{"compound": "single Ne atom on freestanding pristine 1L h-BN", "method": "HSE06-D3(BJ) on r2SCAN+rVV10 geometries", "remark": "r2SCAN+rVV10 missed its lab check on the few such cases measured", "physisorption binding energy E_b (negative for a bound state) [eV]": -0.029}